compound; space group; method; atomic volume [Å³/atom]
CsC4Bi2Se; P2/m; DFT-r2SCAN; 24.4
La2Ti3O9; C2/m; DFT-r2SCAN; 12.5
Mg3Pt6Ga2Sb; I4/mmm; DFT-r2SCAN; 16.5
Ni(HNO3)(NO3)2; Pc; r²SCAN+U+rVV10; 11.2
Cu3W2O8; P-1; DFT-r2SCAN; 11.8
SmAg7Mn7ScF48; P1; DFT-r2SCAN; 13.2
Ca3Hf5Zr2N10; R-3m; DFT-r2SCAN; 12.5
KCuSe2; P4/mbm; DFT-r2SCAN; 26.0
Ba2PtH4; Pnma; r²SCAN+rVV10; 17.8
LiAgSiS3; Cc; r²SCAN+rVV10; 20.1
GdAg8CuHg14Ga8S32; P1; DFT-r2SCAN; 23.6
ScZrCo2Si2; Pmn21; DFT-r2SCAN; 14.7